DFT results

## baddeleyite-type hafnia, complex formed by substitutional silicon on the hafnium site and nitrogen at an interstitial site, ground-state configuration in each charge state
DFT-HSE06 results
remark: not checked against measurements
(+1/-1) charge transition level above the VBM at -1.5% hydrostatic volume change: 2.699 eV
(+1/-1) charge transition level above the VBM at +1.5% hydrostatic volume change: 2.631 eV
CTL (+1/-1) referenced to the valence band edge, -2% in-plane biaxial strain on (001): 2.871 eV
(+1/-1) charge transition level above the VBM at -1% strain under uniaxial stress along [100]: 2.667 eV
(+1/-1) charge transition level above the VBM at +1% strain under uniaxial stress along [100]: 2.647 eV

## 4H-silicon carbide (P6₃mc, no. 186), complex formed by the carbon self-interstitial and oxygen at an interstitial site, ground-state configuration in each charge state
DFT-HSE06 results
remark: not checked against measurements
(+2/+1) charge transition level above the VBM at -1.5% hydrostatic volume change: 1.132 eV
(+2/+1) charge transition level above the VBM at +1.5% hydrostatic volume change: 1.109 eV
CTL (+2/+1) referenced to the valence band edge, -2% in-plane biaxial strain on (001): 1.038 eV
CTL (+2/+1) referenced to the valence band edge, +2% in-plane biaxial strain on (001): 1.035 eV
thermodynamic transition level (+2/+1) relative to the valence band maximum, uniaxial stress along [100] giving -1% strain, energetically preferred orientation: 1.037 eV
thermodynamic transition level (+2/+1) relative to the valence band maximum, uniaxial stress along [100] giving +1% strain, energetically preferred orientation: 1.079 eV